Simulation summary

When electrons as charge carriers in trigonal Sn2Sb2Te5 (P-3m1, No. 164) is calculated with r²SCAN with spin–orbit coupling (remark: The undoped crystal's own electrons and holes change the coefficient by 10 μV/K or more up to 10¹⁸ per cm³ at 300 K, up to 10¹⁹ at 600 K and up to 10²⁰ at 900 K, and the second set's often at heavier doping and lower temperature too. Those values, of which some even have their sign reversed, hang on the gap, and on giving electrons and holes the same relaxation time. r2SCAN usually makes a gap too narrow. HSE06 gives these bands a gap of 0.15 eV), the Seebeck coefficient at 900 K and a carrier concentration of 1e+19 cm⁻³ is 83 uV/K, the Seebeck coefficient at 900 K and a carrier concentration of 1e+20 cm⁻³ is -142 uV/K and the Seebeck coefficient at 900 K and a carrier concentration of 1e+21 cm⁻³ is -130 uV/K.

We ran r²SCAN with spin–orbit coupling on Y3Pd2Si3 (Cmcm) (remark: The undoped crystal's own electrons and holes change the coefficient by 10 μV/K or more up to 10²¹ per cm³ at 300 K, up to 10²¹ at 600 K and up to 10²¹ at 900 K, and the second set's often at heavier doping and lower temperature too. Those values hang on the overlap, and on giving electrons and holes the same relaxation time. HSE06 gives these bands no gap) and found that its intrinsic Seebeck coefficient along the c axis at 600 K is -5 uV/K and its intrinsic Seebeck coefficient along the c axis at 900 K is -8 uV/K.

We ran hybrid DFT (HSE06) on vanadium replacing Sn in monoclinic Cu6Zn3Sn3Se4S8 (Cm, No. 8) (crystallographic site 2a located at 0.67, 0, 0.84) and found that its trap level Et − Ev (0/-1) is 0.19 eV and its trap depth Ec − Et (0/-1) is 0.73 eV.

When rhombohedral Ta2Mn3Fe (R-3m, No. 166) is calculated with DFT (r2SCAN), the convex hull distance ΔE_hull is 41 meV atom⁻¹.

We ran DFT (r2SCAN) on the 197Au Mössbauer spectrum of HfIr2Au (P4/mmm) and found that its QS(Au) is -0.38 mm/s, its Vzz(Au) is -3.59 ×10²¹ V/m² and its electric field gradient asymmetry η at the gold nucleus is 0.00.

We ran DFT (r2SCAN) on cubic Nb6InSb (Pm-3, No. 200) and found that its lowest plasmon energy is 19.18 eV.

When the 193Ir Mössbauer spectrum of tetragonal PuIr4B4 (P42/n, No. 86) is calculated with DFT (r2SCAN), the Vzz(Ir) is -11.9 ×10²¹ V/m².

When MnFe2Co (I4/mmm) is calculated with r²SCAN with spin–orbit coupling, the magnetic anisotropy energy density is 2.35 MJ/m³, the anisotropy energy E_ani is 0.17 meV per magnetic atom, the anisotropy field Ba is 8.6 T, the magnetic hardness parameter κ is 2.51 and the theoretical maximum energy product is 93 kJ/m³.

When tetragonal Cs3Ca2Cl6 (I4/mmm, No. 139) is calculated with r²SCAN+rVV10, the electron effective mass in the ab plane is 2.6 m0 and the electron effective mass along [001] is 5.6 m0.

We ran DFT (r2SCAN) on monoclinic Ag5Au2Zn12 (C2/m, No. 12) and found that its Vzz(Au) is 7.67 ×10²¹ V/m², its electric field gradient asymmetry η at the gold nucleus is 0.70, its unsigned quadrupole coupling constant (QCC) of Au is 101 MHz and its highest-frequency Au NQR line is 54.8 MHz.

When monoclinic CsAg2AuS2 (C2/m, No. 12) is calculated with r²SCAN+rVV10, the Vzz(Au) is -49.5 ×10²¹ V/m², the electric field gradient asymmetry η at the gold nucleus is 0.08, the unsigned quadrupole coupling constant (QCC) of Au is 655 MHz and the highest-frequency Au NQR line is 328 MHz.

When orthorhombic LaIrB (Cmce, No. 64) is calculated with DFT (r2SCAN), the unsigned quadrupole coupling constant (QCC) of Ir is 841 MHz and the highest-frequency Ir NQR line is 483 MHz.

When Ca3AuGa3 (C2/m) is calculated with DFT (r2SCAN), the Vzz(Au) is 19.4 ×10²¹ V/m², the electric field gradient asymmetry η at the gold nucleus is 0.05, the unsigned quadrupole coupling constant (QCC) of Au is 256 MHz and the highest-frequency Au NQR line is 128 MHz.

When orthorhombic WOF3 (P212121, No. 19) is calculated with r²SCAN+U, the single-axis rms displacement u_rms (W, 298 K) is 0.077 angstrom, the single-axis rms displacement u_rms (O, 298 K) is 0.098 angstrom and the single-axis rms displacement u_rms (F, 298 K) is 0.120 angstrom.

When orthorhombic YWC2 (Pnma, No. 62) is calculated with r²SCAN with spin–orbit coupling (remark: The undoped crystal's own electrons and holes change the coefficient by 10 μV/K or more up to 10²¹ per cm³ at 300 K, up to 10²¹ at 600 K and up to 10²¹ at 900 K, and the second set's often at heavier doping and lower temperature too. Those values, of which some even have their sign reversed, hang on the overlap, and on giving electrons and holes the same relaxation time. r2SCAN can close a real gap. HSE06 gives these bands no gap), the intrinsic Seebeck coefficient along the c axis at 900 K is -32 uV/K.

When tetragonal FePd3 (I4/mmm, No. 139) is calculated with r²SCAN with spin–orbit coupling, the Fe orbital moment for magnetization along the a axis is 0.068 μB.

We ran r²SCAN+rVV10 with HSE06 band edges on N replacing S in 1T-HfS2 (in the growth limit that most favours this defect) and found that its defect formation energy at the valence band maximum (q = 0) is 2.05 eV and its defect formation energy at the valence band maximum (q = -1) is 2.08 eV.

When electrons as charge carriers in tetragonal ZrCuSiP (P4/nmm, No. 129) is calculated with r²SCAN with spin–orbit coupling (remark: The undoped crystal's own electrons and holes change the coefficient by 10 μV/K or more up to 10²¹ per cm³ at 300 K, up to 10²¹ at 600 K and up to 10²¹ at 900 K, and the second set's often at heavier doping and lower temperature too. Those values hang on the overlap, and on giving electrons and holes the same relaxation time. r2SCAN can close a real gap. HSE06 gives these bands no gap), the peak thermoelectric power factor per relaxation time at 600 K is 3.6 ×10¹⁰ W/(m K² s).

When monoclinic LiAlAs2O7 (C2, No. 5) is calculated with DFT (r2SCAN), the single-axis rms displacement u_rms (Li, 0 K) is 0.098 angstrom, the single-axis rms displacement u_rms (Al, 0 K) is 0.044 angstrom, the single-axis rms displacement u_rms (As, 0 K) is 0.033 angstrom and the single-axis rms displacement u_rms (O, 0 K) is 0.057 angstrom.

We ran DFT (r2SCAN) on orthorhombic YMn3Ni2 (Amm2, No. 38) and found that its convex hull distance ΔE_hull is 11 meV atom⁻¹, its cohesive energy is 4.09 eV atom⁻¹, its electronic density of states at the Fermi level N(EF) is 0.62 per eV per atom, its bare electronic specific heat coefficient γ is 8.76 mJ/(mol K²) and its crystal density is 6.56 g/cc.

We ran r²SCAN+rVV10 on monoclinic K2Au2ThSe4 (C2/m, No. 12) and found that its unsigned quadrupole coupling constant (QCC) of Au is 197 MHz and its highest-frequency Au NQR line is 98.4 MHz.

We ran DFT (r2SCAN) on tetragonal SrRuIrSn2 (P4/nmm, No. 129) and found that its Vzz(Ir) is -5.78 ×10²¹ V/m², its electric field gradient asymmetry η at the iridium nucleus is 0.00, its unsigned quadrupole coupling constant (QCC) of Ir is 114 MHz and its highest-frequency Ir NQR line is 57.0 MHz.

When orthorhombic Mg8IrPd2 (Immm, No. 71) is calculated with DFT (r2SCAN), the Vzz(Ir) is -13.5 ×10²¹ V/m², the electric field gradient asymmetry η at the iridium nucleus is 0.10, the unsigned quadrupole coupling constant (QCC) of Ir is 266 MHz and the highest-frequency Ir NQR line is 133 MHz.

We ran r²SCAN+rVV10 shifted to the HSE06 gap on Zr2AtCl5 (Amm2) and found that its direct-transition absorption coefficient α(589 nm) is 19 per μm.